First-principles data

Calculations on Zn3S2Se (R3m) with optPBE-vdW yield a computed lowest direct bandgap of 1.392 eV.

Calculations on Al6AgIrTi (P4mm) with SCAN (remark: doubtful: it includes the strain energy of another functional's geometry) yield an enthalpy of formation of -0.26 eV/atom.

With DFT-PBEsol, we obtain for GaPdLa2 (Amm2) an enthalpy of formation of -0.64 eV/atom.

With DFT-PBEsol, we obtain for Al4Mo (I4/m) (remark: doubtful: the cell is unstable against strain in DFT) a single-crystal elastic constant C11 of 124.1 GPa, a single-crystal elastic constant C12 of 169.5 GPa, a single-crystal elastic constant C13 of 92.98 GPa, a single-crystal elastic constant C33 of 202.0 GPa and a single-crystal elastic constant C44 of 50.00 GPa.

With hybrid DFT (HSE06), we obtain for MoCo2Si3 (P-4m2) (remark: doubtful) a computed electronic band gap of 0.30 eV.

Calculations on CoAs2O6 (P-31m) with PBEsol+DMFT (remark: not the ground state) yield a computed electronic band gap of 2.90 eV.

With PET-OMat-S (machine-learned potential), we obtain for InGaOs (I4mm) a single-crystal elastic constant C44 of 89.80 GPa, a VRH Poisson's ratio of 0.267, a speed of sound (longitudinal, polycrystalline) of 4.258 km/s, a transverse elastic wave velocity in the polycrystal of 2.403 km/s and a Debye characteristic temperature from elastic data of 310.1 K.

With PET-OMat-S (machine-learned potential), we obtain for SnCu4SiS6 (Cm) (-3.6% (001) biaxial strain) a mean atomic volume of 18.2 Å^3/atom.